DFT results

Within r2SCAN meta-GGA, Mg3ZnGa3 (C2/m) is found to have an elastic constant (C46) of 5.4 GPa.
Within r2SCAN shifted to the HSE06 gap, Pa2MnCuO8 (P1, #1) is found to have an onset of direct absorption at 1 per μm of 2.94 eV, a computed onset above band gap of 0.16 eV, an onset of direct absorption at 10 per μm of 3.33 eV, a direct absorption at 589 nm of 0.00 per μm and an efficiency of an ideal solar cell 0.5 μm thick by direct absorption of 4.9 %.
C14H18CuN4O14 (P-1, #2) was studied in r2SCAN+rVV10, where its bulk over shear modulus equals 2.79, its longitudinal sound speed equals 3.60 km/s, its transverse sound speed equals 1.77 km/s, its mean sound speed equals 1.99 km/s, its Debye temperature equals 283 K and its minimum lattice thermal conductivity equals 0.91 W/(m K).
Sn4AuAg2 (C2/m, #12) was studied in r2SCAN meta-GGA, where its formation energy equals 0.0 eV/atom.
YNi4Sn6 (I-42m) was studied in r2SCAN meta-GGA, where its mean Bader basin volume (Y) equals 16.6 Å³, its mean Bader basin volume (Ni) equals 14.3 Å³ and its mean Bader basin volume (Sn) equals 23.2 Å³.
Sr6YFeB6O18 (R-3, #148) was studied in r2SCAN+U shifted to the HSE06 gap, where its refractive index at 589 nm (across c) equals 1.77 and its refractive index at 589 nm (along c) equals 1.78.
Ni4AuIn (F-43m) was studied in r2SCAN meta-GGA, where its mean spins with what they induce (Ni) equals 0.39 μB.
Within r2SCAN+rVV10, C22H18F4I2N2S2 (P-1) is found to have a quadrupole coupling size (S) of 30.4 MHz, a highest NQR line (S) of 17.4 MHz, a field gradient Vzz (I) of 126 ×10²¹ V/m², a field gradient's asymmetry (I) of 0.08, a quadrupole coupling size (I) of 2101 MHz and a highest NQR line (I) of 630 MHz.
CrMg2CaN4 (Pmn21, #31) was studied in HSE06 hybrid DFT, where its computed least direct gap equals 3.04 eV and its computed band gap with spin-orbit coupling equals 2.87 eV.
Sr4Cu3Zn (Pmm2) was studied in r2SCAN meta-GGA, where its volume equals 29 Å³/atom.
Within r2SCAN+U, Na2CrSiO7C (P21/m, #11) is found to have an electron density of states mass of 10 m_e, an effective density of conduction states at 300 K of 8e+20 per cm³, a distance to the next conduction band of its spin of 0.00 eV, a distance to the conduction bottom of the other spin of 1.75 eV, a hole mass of 4.0 m_e and a hole density of states mass of 3.0 m_e.
PdYbP (I41md, #109) was studied in r2SCAN meta-GGA, where its electrons per atom (filled shells, Yb 5d) equals 1.8, its electrons per atom (filled shells, Yb 4f) equals 13.7, its band centre from the Fermi level (filled shells, Yb 4f) equals -0.59 eV, its electrons per atom (filled shells, Pd 4d) equals 9.2, its band centre from the Fermi level (filled shells, Pd 4d) equals -3.84 eV and its electrons per atom (filled shells, P 3p) equals 3.7.